We ran DFT (LDA) on Cu9Pd2Li (space group P-3m1) (remark: doubtful: it includes the strain energy of another functional's geometry) and found that its E_mix (ref. PdCu3 and LiCu3, both Pm-3m) is -11.15 meV/atom.